Simulation summary

According to r2SCAN+rVV10, Sc<sub>5</sub>Se<sub>5</sub>S<sub>3</sub> (space group P2<sub>1</sub>) has a net magnetic moment of 0.00 μB/atom.
According to r2SCAN+rVV10, AlIrCl6 (space group C2) has a net magnetic moment of 0.00 μB/atom.
At the r2SCAN+rVV10 level, Cs2AgUBr6 (space group I4/m) (remark: the magnetic order is undecided) shows a net magnetic moment of 0.30 μB/atom.
According to r2SCAN+rVV10, Hf<sub>10</sub>Ta<sub>2</sub>Be<sub>4</sub>HgSi<sub>8</sub>Te<sub>4</sub> (space group P2/m) has a net magnetic moment of 0.00 μB/atom.